First-principles data

| crystal | space group | system | method | remark | result |
|---|---|---|---|---|---|
| 2H-moly disulfide | P6₃/mmc | nitrogen–oxygen defect pair (NS–OS), 2H polytype, at the measured lattice, charge -1, C3v symmetry, local vibrational mode: the 2nd highest of 3, 2-fold degenerate | RPBE | - | ω_harm 530 cm^-1 |
| hexagonal lanthanum sesquioxide | - | silicon–vacancy defect pair (SiLa–VO), charge +1, at a 4-fold site of O, C1 but nearly Cs symmetry, local vibrational mode: the 3rd highest of 3, mainly a stretch of O-Si | PBEsol at r2SCAN's lattice | its lab check passed, but had no case like this | ω_harm 614 cm^-1 |
| H/Ge(100)-(2×1) at 1 ML coverage (one H on each dimerized Ge) | - | band of the antisymmetric C-H stretch of CH3 bonded to N (one mode per cell) at the reacting site after the step Ge-H* + Hf(NEtMe)4 → Ge-NEtMe* + HfH(NEtMe)3, supercell cross-section 1.3 nm² | rev-vdW-DF2 | the product may have lower forms | harmonic vibrational wavenumber ν̃ 2996 cm^-1 |
| α-cristobalite SiO2(101) with 4.9 single silanols per nm² | - | band of the O-H stretch of OH bonded to Si (2 modes per cell) at the reacting site before the step O-SiMe3* + [AlMe2(OiPr)]2 → O-Al2Me3(OiPr)2* + SiMe4 (earlier: SiMe3(NMe2) binds at O-H and loses NMe2 as HNMe2), 1.6 nm² cell | DFT (PBEsol) | such values missed their lab check in r2SCAN+rVV10 | intensity-weighted mean harmonic frequency 3618 cm^-1 |
| ordered Hf₀.₅Zr₀.₅O₂ | Pc | aluminum–nitrogen defect pair (AlZr–NO), polar orthorhombic phase, Hf and Zr in alternate (001) planes, charge +3, at a 3-fold site of O, C1 symmetry, local vibrational mode: the 2nd highest of 2, an asymmetric O-N-O stretch | HSE06 at r2SCAN's lattice | its lab check passed, but had no case like this | ω_harm 1043 cm^-1 |
| amorphous InGaZnO4 with 6.9 OH per nm² | - | band of the bend of OH bonded to two Zn (the higher in wavenumber of 2 such; one mode per cell) at the reacting site after the step O-H* + Si(OEt)4 → O-Si(OEt)3* + EtOH, 1.2 nm² cell | r2SCAN+rVV10 | such values missed their lab check in r2SCAN+rVV10; one small patch, and a learned potential made the glass; the product may have lower forms | harmonic vibrational wavenumber ν̃ 919 cm^-1; vibrational wavenumber in the harmonic approximation with hydrogen exchanged for deuterium 671 cm^-1 |
| gallium mononitride | - | calcium–fluorine defect pair (Ca_{Ga}–Fᵢ), charge -1, C1 symmetry, local vibrational mode: the highest of 9, mostly of atoms other than the defect's F | RPBE at r2SCAN's lattice | - | ω_harm 811 cm^-1 |
| indium monophosphide | - | phosphorus–vacancy defect pair (PIn–VIn), charge -1, Cs symmetry, local vibrational mode: the 3rd highest of 10 found about its light atoms | PBEsol at r2SCAN's lattice | further local modes may be missing | harmonic mode frequency ω (64-site supercell, Brillouin zone sampled at one point) 358 cm^-1 |
| β-phase Si₃N₄ (0001) surface with areal densities of 6.0 NH₂/nm² and 6.0 NH/nm² | - | band of the antisymmetric Si-N stretch of N bonded to Hf and two Si (one mode per cell) at the reacting site before the step N-HfCl3* + N2H4 → N-HfCl2(NHNH2)* + HCl (earlier: HfCl4 binds at N-H and loses Cl as HCl), supercell cross-section 1.5 nm² | rev-vdW-DF2 | such values missed their lab check in r2SCAN+rVV10 | harmonic vibrational wavenumber ν̃ 1015 cm^-1 |
| clean Si(001)-2×1 | - | band of the bend of SnH bonded to three Si (2 modes per cell) at the reacting site after the step AsH3(g) → AsH2* + H* (at the two atoms of one dimer (bare Si and bare Sn)), 2.4 nm² cell | DFT (PBEsol) | the product may have lower forms | intensity-weighted mean harmonic frequency 441 cm^-1 |
| zinc-blende SiGe | F-43m | B on Ge's site next to a vacancy of Si, an ordered alloy, charge -1, C3v symmetry, local vibrational mode: the highest of 3, 2-fold degenerate | RPBE at r2SCAN's lattice | the ground state's spin is unsure; another spin is lower in r2SCAN | harmonic mode frequency ω (64-site supercell, Brillouin zone sampled at one point) 693 cm^-1 |
| AlN(10-10), with one NH2 on each top Al and one H on each top N | - | band of the N-C stretch of CH3 bonded to N (mixed with the C-C stretch of CH3 bonded to C; the 3rd highest in wavenumber of 3 such; 2 modes per cell) at the reacting site after the step N-H* + Hf(NEtMe)4 → N-Hf(NEtMe)3* + HNEtMe, 0.9 nm² cell | DFT (PBEsol) | the product may have lower forms | intensity-weighted mean harmonic frequency 987 cm^-1 |